Computed values

Within transition-state theory on CCSD(T)//PBE0-D3(BJ), the gas-phase reaction SiF3(NEt2) → SiHF3 + EtN=CHMe (remark: not checked against measurements) is found to have a log10 of the high-pressure rate constant in s⁻¹ (200 °C) of -21.1, a log10 of the high-pressure rate constant in s⁻¹ (300 °C) of -15.1 and a log10 of the high-pressure rate constant in s⁻¹ (400 °C) of -10.9.